We ran RPBE on rescaled rev-vdW-DF2 geometries on outward diffusion of O at the Ni/Si-terminated NiSi(010) surface (axes b < a < c, 1.7 O atoms/nm², from its most stable site up to 2.15 Å deep to that on the surface) (remark: not checked against measurements; a whole plane shifted sideways, so it may depend on the slab's size; a lower route may have been missed) and found that its overall energy barrier without zero-point correction is 0.57 eV.

We ran RPBE//r2SCAN+rVV10 on the ligand transfer F* + GeCl4 → Cl* + GeFCl3, which hands Cl to a top Ga atom (originally bonded to 5 F) on GaF3(01-12) surface at its five-coordinated site (2.01 nm² cell) (remark: r2SCAN+rVV10 missed its lab check on barriers; a more strongly bound state lies off this path; the ligand ends on another atom) and found that its overall barrier height with desorption, max(Ej − Ei) for state j after state i is 1.11 eV.

When outward H diffusion at the RhSi(011) surface (MnP structure, Si termination) (axes b < a < c, the most weakly bound atom of an adsorbed layer of 10.1 H atoms/nm² (8 per cell), with the others left on the surface, from its most stable site up to 2.15 Å deep to that on the surface) is calculated with BEEF-vdW on rescaled rev-vdW-DF2 geometries (remark: not checked against measurements), the overall energy barrier without zero-point correction is 0.09 eV.

When the reaction O-Zr(NMe2)3* + H2O → O-Zr(NMe2)2(OH)* + HNMe2 (co-reactant's ligand exchange; following O-H* + Zr(NMe2)4 → O-Zr(NMe2)3* + HNMe2; the grafted Zr is bonded to two O and one OH of the surface) on monoclinic ZrO2(001) hydroxylated to 7.5 bridging OH/nm² (1.07 nm² cell) is calculated with HSE06-D3(BJ)//r2SCAN+rVV10 (remark: r2SCAN+rVV10 missed its lab check on barriers; a higher saddle may lie on the way; a lower path may exist; the barrier may be largely the molecule's release from another site; the path ends above the lowest product, and the step's own rise may be far lower), the overall kinetic barrier (largest E_later − E_earlier over all pairs of states, counting desorption) is 0.96 eV.